{"formula": "hydrogenated amorphous carbon (a-C:H, 36 at.% H, C96H54 cell)", "case": "one CO2 molecule, static structure, most stable location in one simulation box, center-to-nearest-atom distance in undisturbed glass: 2.05 Å, shortest contact: O···H 2.27 Å", "xc": "r²SCAN+rVV10", "remark": "the glass is a bond-switching model; for the intact gas, which may also react with the glass", "highest harmonic vibrational wavenumber of the guest in the rigid glass [cm-1]": 2400, "2nd highest guest harmonic frequency in the frozen-host approximation [cm-1]": 1350, "3rd highest harmonic frequency from the guest-only partial Hessian [cm-1]": 610, "4th highest guest harmonic frequency in the frozen-host approximation [cm-1]": 520, "5th highest guest harmonic frequency in the frozen-host approximation [cm-1]": 230, "6th highest guest harmonic frequency in the frozen-host approximation [cm-1]": 210}
{"formula": "HfSe2/HfSe2 bilayer in AbC CbA registry with the top layer rotated in plane by 180°", "case": "vertical pressure Pz = 4 GPa, site labels in bottom-up order, uppercase anions", "xc": "r²SCAN+rVV10", "remark": "not checked against measurements", "energy (enthalpy) with respect to AbC AcB stacking [meV per unit cell]": 214.42, "interlayer gap Δz between the interfacial atomic planes [Å]": 3.289}
{"formula": "amorphous oxide with a metal composition of In:Ga:Zn = 1:1:2", "case": "metal atom (of those within 4 Å) whose 1s level changes most at an O vacancy (charge +2)", "xc": "LAK ΔSCF on r²SCAN geometries", "remark": "not checked against measurements; a learned potential made the glass; some sites include a lasting rearrangement of the glass", "Zn 2p binding energy shift scatter (1σ, 9 sites where the selected atom is Zn) [eV]": 0.16}
{"formula": "amorphous InGaZnO4 generated with a cooling rate of 3 K/ps", "case": "In atom (bonded to 5 O; to 6 O without the defect; 2.35 Å from the defect) at an O vacancy (charge +2; the missing O was bonded to 3 In; nearest metals In at 2.2 Å, In at 2.3 Å, In at 2.4 Å, Zn at 2.8 Å and Ga at 3.4 Å)", "xc": "LAK on r²SCAN geometries", "remark": "such values missed their lab check, which had only other elements; a learned potential made the glass; includes a lasting rearrangement of the glass", "¹¹⁵In quadrupolar coupling constant C_Q [MHz]": -157}
{"formula": "unsupported (011) nanosheet comprising 8 cationic layers of orthorhombic Pca21-ZrO2", "case": "polar axis c, in-plane lattice relaxed, with areas as cut, with 1 × (OH⁻ added on the positive face and H⁺ added on the negative face) per 38 Å² cell", "xc": "LDA on r²SCAN+rVV10 geometries", "remark": "not checked against measurements; sensitive to the arrangement of H", "electron potential energy in vacuum outside the positive polar surface minus that outside the negative one [eV]": 0.69}
{"formula": "Si3Ge (P-4m2) with N on 6.25% of the Ge sites (7.5×10²⁰ cm⁻³)", "case": "ordered alloy, periodic array of neutral dopants, at the undoped r2SCAN lattice, site symmetry m, no spin-orbit coupling", "xc": "LAK on r²SCAN geometries", "remark": "not checked against measurements; another form is close in energy, and other methods may prefer it", "energy of the conduction valley at 0.33 of the way from Γ to Z relative to the band edge (undoped host) [eV]": 0.156, "change on doping in the energy of the conduction valley at 0.33 of the way from Γ to Z relative to the band edge [eV]": -0.030}
{"formula": "bare Ru(0001)", "case": "Ta atom (in C8H24N4Ta; bonded to 4 N, and to Ru of the surface) of reacted Ta(NMe2)5 (split into C8H24N4Ta (on Ru) and C2H6N (on Ru)), coverage 0.99 per nm²", "xc": "r²SCAN ΔSCF on r²SCAN+rVV10 geometries", "remark": "not checked against measurements; other products may be lower; less sure for a transition metal in a compound", "core-level Ta 4f7/2 binding-energy shift (relative to Ta bonded to 5 N in gaseous Ta(NMe2)5, after adding the adsorbate-free surface's work function) [eV]": -0.35, "initial-state part of the Ta 4f7/2 shift (relative to Ta bonded to 5 N in gaseous Ta(NMe2)5, after adding the adsorbate-free surface's work function) [eV]": 2.11, "final-state (screening) part of the Ta 4f7/2 shift (relative to Ta bonded to 5 N in gaseous Ta(NMe2)5, after adding the adsorbate-free surface's work function) [eV]": -2.46}
{"formula": "monoclinic HfO2", "case": "hydrogen–nitrogen complex (H_i–N_i), charge +1, spin 1/2, about C1 symmetry, nucleus: H with 1 N at 1.05 Å and 1 Hf at 2.48 Å, part of the defect, 1.05 Å from the atom with the most spin", "xc": "DD-PBE0 on HSE06 geometries", "remark": "this charge is never the stable one", "¹H isotropic hyperfine coupling constant [MHz]": -43.9, "¹H dipolar hyperfine coupling T (A∥ = a_iso + 2T) [MHz]": 24.0, "net spin within the atom's Voronoi cell [electrons]": 0.037}
{"formula": "saddle point for the gas-phase Co(CH2CHCH2)(CO)3 + HCl → CoCl(CO)3 + CH3CHCH2 protonolysis reaction", "case": "via the spin-singlet route", "xc": "ωB97X-D3(BJ)", "bond-breaking Co···C distance [Å]": 2.10, "Mayer bond index of the breaking Co···C bond": 0.85, "bond-breaking H···Cl distance [Å]": 1.50, "Mayer bond index of the breaking H···Cl bond": 0.54, "bond-forming Co···Cl distance [Å]": 2.38, "Mayer bond order of the developing cobalt–chlorine bond": 0.45}
{"formula": "splitting of surface-bound SiHCl3 into adsorbed SiCl3 and one hydrogen adatom on the silicon-terminated (112) face of tetragonal MoSi2 precovered with 12.1 oxygen atoms per square nanometer", "case": "cell cross-section 1.24 nm^2", "xc": "r²SCAN+rVV10//rev-vdW-DF2", "remark": "the same calculation in rev-vdW-DF2 missed its lab check on clean surfaces' barriers; the surface itself rearranges; the layer rearranges into a lower form than its reference; the layer has a lower arrangement that the search missed; may include a further rebuilding of the surface; only an estimate, as no saddle converged", "activation energy of the reverse reaction from the separately adsorbed products [eV]": 1.45}
{"formula": "In single atom on pristine 2D hexagonal bilayer SiO2, free-standing", "case": "adsorption minimum, periodically repeated 84-atom sheet", "xc": "r²SCAN+rVV10", "ε_HOMO relative to E_vac on the atom's side [eV]": -2.99, "LUMO energy referenced to vacuum at the atom-bearing face [eV]": -2.49}
{"formula": "OH-terminated α-cristobalite SiO2(101), 4.9 single SiOH/nm²", "case": "reaction O-HfBr3* + H2O + H2O → O-HfBr2(OH)* + HBr + H2O (co-reactant's ligand exchange; following O-H* + HfBr4 → O-HfBr3* + HBr; the grafted Hf is bonded to one O and one OH of the surface), periodic surface cell, 1.63 nm²", "xc": "rev-vdW-DF2//r²SCAN+rVV10", "remark": "not checked against measurements", "coadsorption energy of the two molecules prior to reaction (negative when bound) [eV]": -1.68, "ΔE_rxn from the separated reactants to the separated products [eV]": 0.18}
{"formula": "otherwise H-terminated Si(001)-2×1", "case": "band of the symmetric Si-H stretch of SiH2 bonded to Cl and Sn (one mode per cell) at the reacting site after the step SiH2Cl2(g) → SiH2Cl* + Cl* (at the two atoms of one dimer (bare Si and bare Sn)), supercell cross-section 2.4 nm²", "xc": "GGA-PBEsol", "remark": "the product may have lower forms", "harmonic frequency [cm-1]": 2134}
{"formula": "the aqueous cleavage of the Si-N bond of Si(OSiH3)2(OH)-NHSiH3 (a cluster model of silicon oxynitride) by F⁻", "case": "3 further explicit waters, etchant at 1 mol/L, associative path", "xc": "LC-ωPBE-D3(BJ)/SMD//B3LYP-D4", "remark": "this method missed its lab check; ωB97M-V's Si-N barriers are far below those from measured etch rates", "activation free energy at 25 °C (largest rise from the reactants or any earlier minimum) [kJ mol⁻¹]": 71.3, "log10(k_Eyring/s⁻¹) per bond at 25 °C with 1 mol/L etchant": 0.3}
{"formula": "amorphous gallium zinc oxide with an atomic Ga:Zn ratio of 1:1", "case": "Zn atom (bonded to 5 O; 2.83 Å from the defect) at interstitial H (charge -1; as H on metal; nearest metals Zn at 1.7 Å, Zn at 1.9 Å, Zn at 2.3 Å, Zn at 2.8 Å and Zn at 3.0 Å)", "xc": "r²SCAN", "remark": "not checked against measurements; a learned potential made the glass; usually not the lowest form at this charge; includes a lasting rearrangement of the glass; without the cell's charged background, about 0.2 eV higher per unit of positive charge; with the core hole its sign may differ", "initial-state Zn 1s core-level binding energy shift relative to the Zn average in the defect-free film [eV]": -0.38, "defect-induced initial-state shift in the Zn 1s binding energy of the same atom [eV]": 0.23}
{"formula": "reaction NiCp(NO)* + H* → Ni(NO)* + CpH* on Ni/Si-terminated NiSi(111)", "xc": "harmonic transition-state theory on r²SCAN+rVV10//rev-vdW-DF2", "remark": "the same calculation in rev-vdW-DF2 missed its lab check on barriers; the path may rise further; a lower path, on which other bonds change too, may exist; only an estimate, as no saddle converged; further bonds break past the saddle", "common logarithm of the rate constant of the forward reaction in s⁻¹ per site, at 200 °C and unit coverages": -7.6, "common logarithm of the rate constant of the forward reaction in s⁻¹ per site, at 300 °C and unit coverages": -3.9, "common logarithm of the rate constant of the forward reaction in s⁻¹ per site, at 400 °C and unit coverages": -1.3, "log10 of the reverse rate constant in s⁻¹ at 300 °C, per site at unit coverages": -3.2}
{"formula": "amorphous indium gallium oxide with an atomic In:Ga ratio of 1:1", "case": "O atom (neighbours Ga at 1.80 Å (which has 4 O), Ga at 2.08 Å (5 O), In at 2.14 Å (4 O); 3.62 Å from the defect) at an O vacancy holding one H (charge 0; as H on metal; the missing O was bonded to 2 In and 1 Ga; nearest metals Ga at 1.8 Å, In at 2.3 Å, In at 2.6 Å, In at 3.7 Å and In at 3.7 Å)", "xc": "r²SCAN", "remark": "not checked against measurements; a learned potential made the glass; it may ionize in a larger cell; this form is never the stable one in HSE06", "¹⁷O isotropic hyperfine coupling constant [MHz]": -94.0, "principal ¹⁷O hyperfine coupling constant of smallest magnitude [MHz]": -80.0, "¹⁷O hyperfine principal value (intermediate in magnitude) [MHz]": -81.0, "largest-magnitude principal value of the ¹⁷O hyperfine tensor [MHz]": -121}
{"formula": "amorphous In-Ga-Zn oxide (In:Ga:Zn = 10:1:1)", "case": "In atom (bonded to 5 O; 2.14 Å from the defect) at an O vacancy (charge +2; the missing O was bonded to 4 In; nearest metals In at 2.1 Å, In at 2.4 Å, In at 2.6 Å, In at 2.6 Å and Zn at 3.4 Å)", "xc": "r²SCAN", "remark": "not checked against measurements; a learned potential made the glass; without the cell's charged background, about 0.2 eV higher per unit of positive charge; with the core hole its sign may differ", "initial-state In 1s core-level binding energy shift relative to the In average in the defect-free film [eV]": 0.55, "defect-induced initial-state shift in the In 1s binding energy of the same atom [eV]": 0.36}
{"formula": "gas-phase dissociative ionization e⁻ + Se(SiMe3) → Se⁺ + SiMe3 + 2 e⁻", "xc": "ωB97M-V//ωB97X-D3(BJ)", "remark": "not checked against measurements", "thermochemical threshold at 0 K [eV]": 13.22}
{"formula": "Mo(OH)Cl4* dissociation to MoOCl4* + H* at the (321) surface of molybdenum", "xc": "RPBE//rev-vdW-DF2", "remark": "this method puts whole depositions too far uphill", "energy of reaction with all species adsorbed separately [eV]": -0.99}
{"formula": "hydrogenated amorphous silicon nitride (SiN:H) with 20% H (modelled as Si44N62H26)", "case": "one triplet O2 molecule, at one cell's lowest site, centred 2.03 Å from the nearest atom of the undisturbed glass, closest contact O to H 1.89 Å", "xc": "PBE0-D3(BJ) on r²SCAN+rVV10 geometries", "remark": "not checked against measurements; the glass is a bond-switching model; the search can miss sites where the gas takes an electron or reacts", "incorporation energy E_inc (free-gas reference, negative means bound) [eV]": 0.27}
{"formula": "adsorbate-free Mo(110) against non-crystalline Si3N4 with 4.3 NH2 and 4.3 NH per square nanometre", "case": "initial uptake of Mo(CO)6 after the inhibitor trimethylamine (100 Pa; a full layer wherever it stays), P_prec = 10 Pa", "xc": "transition-state theory on optB88-vdW//r²SCAN+rVV10 (no better than guessing on published processes)", "remark": "r2SCAN+rVV10 missed its lab check on sticking probabilities; first steps on ideal surfaces, not a film's selectivity; one patch of a glass that a learned potential made; the slab has a lower form; this approach missed its lab check on selectivity; uptake on Mo(110) is rough", "orders of magnitude by which uptake on Mo(110) is faster than on Si3N4 at 150 °C": 6.4, "orders of magnitude by which uptake on Mo(110) is faster than on Si3N4 at 250 °C": 4.9, "orders of magnitude by which uptake on Mo(110) is faster than on Si3N4 at 350 °C": 3.9}
{"formula": "H2S(aq)", "case": "singlet; ligand, in any protonation state: sulfide", "xc": "B3LYP-D4/C-PCM with no outer waters", "bond distance d(S–H) for the H with the most positive atomic charge [Å]": 1.349, "vibrational ZPE [kJ mol⁻¹]": 38.9}
{"formula": "AlB2-type TaB2", "sg": "P6/mmm", "xc": "TASK", "remark": "not checked against measurements", "specific Sharvin conductance, (0001) plane [×10¹⁵ S/m²]": 1.33, "specific Sharvin conductance, (10-10) plane [×10¹⁵ S/m²]": 1.28, "specific Sharvin conductance, (11-20) plane [×10¹⁵ S/m²]": 1.30, "specific Sharvin conductance, (10-11) plane [×10¹⁵ S/m²]": 1.30, "mean ballistic G/A, averaged over all planes [×10¹⁵ S/m²]": 1.30}